DFT results

| compound | case | functional | remark | Co 2p3/2 CLS relative to the substrate component [eV] |
|---|---|---|---|---|
| Co(0001) (clean surface) | surface Co atom (bonded to 9 Co, and to S of the adsorbate; 0.1 Å above the adsorbate-free surface's top heavy atom; one of 2 alike) beside reacted MeSH (split into CH3S (on Co) and H (on Co)), coverage 1.19 per nm² | RPBE ΔSCF on r2SCAN+rVV10 geometries | its lab check passed, but had no case like this; other products may be lower; about the mean of a spin-split line | -0.13 |